Computed values

Ge₃N₄O₂Si in No. 1 by DFT-LDA (remark: doubtful: it includes the strain energy of another functional's geometry) => alloy formation enthalpy from the Cc parent compounds Ge₂N₂O and Si₂N₂O -5.003 meV atom⁻¹